Computed values

## cubic Ge(111)/cubic Mg$_{2}$Sn(111) junction
r2SCAN+rVV10 results
work per unit area to separate the interface into two free surfaces: 1.15 J/m2
minimum distance across the interface d$_{min}$: 2.66 Å
potential step due to the interface dipole: 1.58 eV

## Cu3Au-type PaIr$_{3}$(100)/rock-salt MgO(100) junction
r2SCAN+rVV10 results
remark: this method failed a lab check: work of separation
work per unit area to separate the interface into two free surfaces: 1.80 J/m2

## Fm-3m KCl(110) on Imma Zn2SnO4(010) [spinel (110)], fit 3
r2SCAN+rVV10 results
work per unit area to separate the interface into two free surfaces: 0.807 J/m2
minimum distance across the interface d$_{min}$: 2.55 Å
potential step due to the interface dipole: -1.34 eV

## Fm-3m NaI(110) on Pnnm OsSb2(110)
r2SCAN+rVV10 results
work per unit area to separate the interface into two free surfaces: 0.340 J/m2
minimum distance across the interface d$_{min}$: 3.07 Å
potential step due to the interface dipole: -0.210 eV

## rhombohedral Bi(0001)/rock-salt CdO(100) junction, coincidence cell 2
r2SCAN+rVV10 results
remark: this method failed a lab check: work of separation
work per unit area to separate the interface into two free surfaces: 0.585 J/m2

## cubic NaCl(100)/orthorhombic AlO$_{2}$H(100) junction
r2SCAN+rVV10 results
work per unit area to separate the interface into two free surfaces: 0.293 J/m2
minimum distance across the interface d$_{min}$: 2.10 Å
potential step due to the interface dipole: 0.00411 eV

## Im-3m Fe(100) on Fm-3m K2Te(111), fit 2
r2SCAN+rVV10 results
remark: this method failed a lab check: work of separation
work per unit area to separate the interface into two free surfaces: 0.431 J/m2

## P63mc ZnO(11-20) on R-3m CaCN2(01-12)
r2SCAN+rVV10 results
work per unit area to separate the interface into two free surfaces: 0.770 J/m2
minimum distance across the interface d$_{min}$: 2.06 Å
potential step due to the interface dipole: 0.851 eV

## hexagonal MoTe$_{2}$(0001)/β-Ba$_{2}$TiO$_{4}$(010) junction
r2SCAN+rVV10 results
work per unit area to separate the interface into two free surfaces: 0.287 J/m2
minimum distance across the interface d$_{min}$: 3.20 Å
potential step due to the interface dipole: 0.584 eV

## cubic CuI(110)/rhombohedral RbNdSe$_{2}$(10$\bar{1}$4) junction
r2SCAN+rVV10 results
work per unit area to separate the interface into two free surfaces: 0.492 J/m2
minimum distance across the interface d$_{min}$: 2.27 Å
potential step due to the interface dipole: 1.57 eV

## I4/mmm In(110) on I41/a CaWO4(001), fit 2
r2SCAN+rVV10 results
remark: this method failed a lab check: work of separation
work per unit area to separate the interface into two free surfaces: 0.355 J/m2

## F-43m CuI(100) on Pm-3m TlCl(100), fit 2
r2SCAN+rVV10 results
work per unit area to separate the interface into two free surfaces: 0.154 J/m2
minimum distance across the interface d$_{min}$: 3.65 Å
potential step due to the interface dipole: -0.0280 eV